Calculated properties

N₂Ti₃ [R3̄c] was studied in r2SCAN meta-GGA, where its volume per atom equals 11 A^3/atom.
Bi2IrO5 [P1] was studied in r2SCAN+rVV10, where its volume per atom equals 14 A^3/atom.